trigonal Li3YP2 in P-3m1 | PBEsol on HSE06 bands with spin–orbit coupling | electron mobility at 300 K (mean over directions) 157.3 cm²/(V s) | electron mobility at 300 K (in the basal plane) 172.8 cm²/(V s) | electron mobility at 300 K (along c) 126.2 cm²/(V s) | hole mobility at 300 K (mean over directions) 134.0 cm²/(V s) | hole mobility at 300 K (in the basal plane) 67.62 cm²/(V s) | hole mobility at 300 K (along c) 266.8 cm²/(V s)
WTiMo2Te8 in Pmm2, at 2 GPa | r²SCAN+rVV10 | lattice constant a 3.548 Å | lattice constant b 13.55 Å | lattice constant c 6.177 Å | density 8.077 g/cm³ | mean distance to the nearest neighbour 2.716 Å | shortest distance from W to its first shell of neighbours 2.717 Å